Q: What does r²SCAN give for Ca3Mg2Al4Si4P2 (C2/m, #12)?
A: The cell volume per atom is 21 Å3/atom.

Q: What does r²SCAN+rVV10 give for the (110) surface of CdInGaSnN4 (Pc)?
A: The surface energy is 1.6 J/m2.